- an O vacancy with added H near the interface of amorphous Al2O3 on amorphous In3GaZn2O8, 6.7 Å into the amorphous In3GaZn2O8 from interface 2: DFT-HSE06 (remark: one site in one model; the defect moves or rebonds away from this site; a lower structure may be missing; the passivant doesn't stay bonded at the defect; includes a wider rearrangement of the stack; not checked against measurements) Eb(H) referenced to H interstitial 5.3 Å inside a-In₃GaZn₂O₈, bound > 0, EF = EV of a-In₃GaZn₂O₈ -0.92 eV, binding energy relative to interstitial H 5.3 Å into amorphous In₃GaZn₂O₈, bound positive, midgap Fermi level of amorphous In₃GaZn₂O₈ -0.92 eV, binding energy of H relative to interstitial H at 5.3 Å into the amorphous In₃GaZn₂O₈, positive for bound, EF at the a-In₃GaZn₂O₈ CBM -0.92 eV